Simulation summary

| Formula | System | Method | Remark | Intrinsic switching field from the maximum slope of the energy path, forward [MV/cm] | Intrinsic coercive field for backward switching, from the steepest slope of the energy path [MV/cm] |
|---|---|---|---|---|---|
| Ti-doped polar orthorhombic HfO2 (Pca2₁) with Ti on 12.5% of cation sites | (111) film, -2% biaxial strain, Hf28Ti4O64 SQS cell, homogeneous polarization switching via the tetragonal phase | r²SCAN+rVV10 | this method missed its lab check; the tetragonal structure is distorted; real films switch at far lower fields | 11.8 | 12.8 |
| polar orthorhombic (Pca21) HfO2 with N on 3.12% of the anion sites and compensating vacancies on 1.56% of the O sites | (111) film, in-plane strain +2% (biaxial), Hf32O61N2 cell, uniform P → −P with polar and spacer layers swapped | r²SCAN | the same calculation in r2SCAN+rVV10 missed its lab check; another path to the same state is lower; real films switch at far lower fields | 11.7 | 11.1 |
| polar Pca2₁ phase of ZrO2 with 3.12 cat.% Ca and 3.12 cat.% W | zero pressure, single Zr30CaWO64 SQS realization, uniform (no nucleation or domain walls) switching via Pbcm with through-plane O displacement past the cations | GGA-PBEsol | the same calculation in r2SCAN+rVV10 missed its lab check; real films switch at far lower fields | 15.1 | 15.8 |
| wurtzite GaN with 16.7% Mg and 16.7% Hf on the cation sublattice | (0001) layer under equibiaxial strain of -2%, one Ga32Mg8Hf8N48 special quasi-random cell, domain-wall-free polarity inversion through the h-BN-like layered structure | DFT-LDA | the same calculation in r2SCAN+rVV10 missed its lab check; real films switch at far lower fields | 35.9 | 36.1 |